{"compound": "the gas-phase dissociative ionization e⁻ + GaCl2(NEt2) → GaCl(NEt2) + Cl⁺ + 2 e⁻", "method": "B2GP-PLYP-D3(BJ)//ωB97X-D3(BJ)", "remark": "not checked against measurements", "thermochemical threshold at 0 K [eV]": 17.22}
{"compound": "gas-phase dipolar dissociation e⁻ + BS → B⁺ + S⁻ + e⁻", "method": "CCSD(T)//ωB97X-D3(BJ)", "remark": "not checked against measurements", "thermochemical threshold at 0 K [eV]": 11.84}
{"compound": "gas-phase dissociative electron attachment e⁻ + Ti(vinyl)Cl3 → TiCl3⁻ + C2H3", "method": "PBE0-D3(BJ)//ωB97X-D3(BJ)", "remark": "not checked against measurements", "thermochemical threshold at 0 K [eV]": 0.44}
{"compound": "Ni(OH)⁺ + F + 2e⁻ channel in electron ionization of gaseous NiF(OH)", "method": "r²SCAN-D4//ωB97X-D3(BJ)", "remark": "not checked against measurements", "thermochemical threshold at 0 K [eV]": 13.63}